Computed values

PbSnBi2 [P-6m2, #187] by rSCAN (remark: doubtful: it includes the strain energy of another functional's geometry) => formation energy 0.17 eV per atom